Computed values

crystal & space group & system & functional & remark & result \\
\hline
HfTiWPd & P4mm & - & SOGGA11 & - & electronic DOS in a window of about ±0.2 eV centered on the Fermi energy 0.710 states/eV per atom; ⟨v$_F$⟩ 3.955 10⁵ m/s \\
Hf$_2$SnN & P6$_3$/mmc & cell parameters taken from Ti$_2$SnN & HSE12s & - & electronic DOS in a window of about ±0.2 eV centered on the Fermi energy 0.283 states/eV per atom \\
BeZn$_4$Se$_2$Te$_3$ & Cm & external pressure of 1 GPa & GW (G₀W₀@HSE06) & - & theoretical minimum direct band gap 2.777 eV \\
YIrRh$_2$C & P4/mmm & - & DFT-HSE06 & - & theoretical band gap E$_g$ 0.00 eV \\
K$_3$VO$_4$ & I$\bar{4}$2m & - & LC-ωPBE & - & theoretical band gap E$_g$ 10.61 eV \\
Cu2SnS3 & Imm2 & at 3 GPa & PET-OMAD-S (machine-learned potential) & - & lowest zone-center optical phonon frequency (negative if imaginary) 56.54 cm⁻¹ \\
InNbO$_3$ & R3m & - & DFT-HSE06 & - & E$_{form}$ -2.00 eV per atom \\
ZnSe & P6222 & - & DFT (LDA) & - & largest normal-mode wavenumber at the simulation cell's Brillouin-zone center 267.7 cm⁻¹ \\
Mg$_2$Zn$_4$S$_5$Se & P3m1 & - & evGW0@r2SCAN & - & theoretical band gap E$_g$ 3.41 eV \\
KBe4As3 & P4/mmm & - & PBEsol0 & - & theoretical minimum direct band gap 2.198 eV \\
SnPb$_3$S$_3$Se & Cm & - & DFT-PBEsol & doubtful: the cell and its end members may not have kept one structure & alloy formation enthalpy from the C2/m parent compounds Pb$_4$S$_3$Se and Sn$_4$S$_3$Se 3.901 meV per atom \\
AgAuAlAsS4 & P1 & - & DFT-PBEsol & - & transverse wave speed c$_T$ in a polycrystalline solid 1.779 km/s; θ$_D$ from elastic constants 215.2 K \\
KAg$_2$PO$_4$ & I$\bar{4}$2m & - & DFT-r2SCAN & - & theoretical minimum direct band gap 2.241 eV \\
Bi$_2$S$_2$Se & Pnnm & - & DFT-PBEsol & - & E$_{form}$ -0.32 eV per atom \\
ZnGa$_4$P$_4$S & R3m & +1% equibiaxial strain in (11$\bar{2}$0) & MACE-MPA-0 (machine-learned potential) & - & E$_{strain}$ 1.898 meV per atom; mean in-plane stress (negative in compression) 1.451 GPa \\
LaAuO & P4/nmm & - & SevenNet-l3i5+D3(BJ) (machine-learned potential) & without LO-TO splitting & highest Γ-point phonon frequency 409 cm⁻¹ \\